When SC16 gallium arsenide [Pa$\bar{3}$] (+2% uniaxial strain along [001]) is calculated with GGA-PBEsol, the strain energy E$_{s}$ is 2.624 meV/atom and the uniaxial stress (tension positive) is 2.072 GPa.

We ran DFT-LDA on GaBP2 [P-4m2] (-0.8% uniaxial strain along [100]) and found that its strain energy E$_{s}$ is 0.687 meV/atom and its uniaxial stress (tension positive) is -1.697 GPa.

We ran DFT-LDA on chalcopyrite copper indium sulfide [I$\bar{4}$2d] (+3% biaxial strain in the (001) plane) and found that its strain energy E$_{s}$ is 7.890 meV/atom and its average in-plane stress (σ$_{xx}$ + σ$_{yy}$)/2 (tensile > 0) is 2.172 GPa.

We ran SCAN on zinc-blende mercury selenide [F$\bar{4}$3m] (-2% biaxial strain in the (111) plane) and found that its strain energy E$_{s}$ is 6.123 meV/atom and its average in-plane stress (σ$_{xx}$ + σ$_{yy}$)/2 (tensile > 0) is -1.669 GPa.

When GaAl3N4 [C2/m] (-3% biaxial strain in the (001) plane) is calculated with r²SCAN, the strain energy E$_{s}$ is 30.84 meV/atom and the average in-plane stress (σ$_{xx}$ + σ$_{yy}$)/2 (tensile > 0) is -20.26 GPa.

We ran r²SCAN on AuCuAl2Se4 [I-4] (+1.12% shear strain between [100] and [001]) and found that its strain energy E$_{s}$ is 0.121 meV/atom and its tangential stress is 0.152 GPa.

We ran GGA-PBEsol on ordered Hf$_{0.5}$Ti$_{1.5}$SiC$_{3}$ [P3m1] (+0.75% biaxial strain in the (0001) plane) and found that its strain energy E$_{s}$ is 1.395 meV/atom and its average in-plane stress (σ$_{xx}$ + σ$_{yy}$)/2 (tensile > 0) is 2.375 GPa.

When Ga$_{2}$AlNP$_{2}$ [I$\bar{4}$m2] (-3% uniaxial strain along [001]) is calculated with r2SCAN+rVV10, the strain energy E$_{s}$ is 5.005 meV/atom and the uniaxial stress (tension positive) is -2.986 GPa.

When BaSrScNbO$_{6}$ [Cm] (-0.5% biaxial strain in the (001) plane) is calculated with GGA-PBEsol, the strain energy E$_{s}$ is 0.623 meV/atom and the average in-plane stress (σ$_{xx}$ + σ$_{yy}$)/2 (tensile > 0) is -1.504 GPa.

We ran r2SCAN+D3(BJ) on ordered ScSi$_{0.5}$Ge$_{0.5}$Se$_{3}$ [R3] (-1.5% biaxial strain in the (0001) plane) and found that its strain energy E$_{s}$ is 4.302 meV/atom and its average in-plane stress (σ$_{xx}$ + σ$_{yy}$)/2 (tensile > 0) is -1.922 GPa.

When ordered Ga$_{0.6}$Al$_{0.4}$P$_{0.6}$Sb$_{0.4}$ [Imm2] (-3% biaxial strain in the (001) plane) is calculated with r²SCAN, the strain energy E$_{s}$ is 16.96 meV/atom and the average in-plane stress (σ$_{xx}$ + σ$_{yy}$)/2 (tensile > 0) is -4.006 GPa.

We ran MACE-MPA-0 (machine-learned potential) on Ba4SrO5 [I4/m] (+3.38% shear strain between [110] and [001]) and found that its strain energy E$_{s}$ is 2.621 meV/atom and its tangential stress is 1.185 GPa.

We ran r2SCAN+D4 on AsSeCl [P3m1] (+3% biaxial strain in the (0001) plane) and found that its strain energy E$_{s}$ is 13.26 meV/atom and its average in-plane stress (σ$_{xx}$ + σ$_{yy}$)/2 (tensile > 0) is 2.898 GPa.

When rock-salt barium telluride (+3% biaxial strain in the (110) plane, other dimensions held) is calculated with rev-vdW-DF2, the strain energy E$_{s}$ is 16.38 meV/atom and the average in-plane stress (σ$_{xx}$ + σ$_{yy}$)/2 (tensile > 0) is 1.867 GPa.

We ran PET-OMat-S (machine-learned potential) on lithium niobate-type magnesium titanate (+2% uniaxial strain along [11-20], other dimensions held) and found that its strain energy E$_{s}$ is 3.721 meV/atom and its uniaxial stress (tension positive) is 5.558 GPa.

When SrAl$_{2}$C$_{2}$ (strontium aluminum carbide) [P$\bar{3}$m1] (+2.4% biaxial strain in the (0001) plane, other dimensions held) is calculated with GGA-PBEsol, the strain energy E$_{s}$ is 14.60 meV/atom and the average in-plane stress (σ$_{xx}$ + σ$_{yy}$)/2 (tensile > 0) is 6.794 GPa.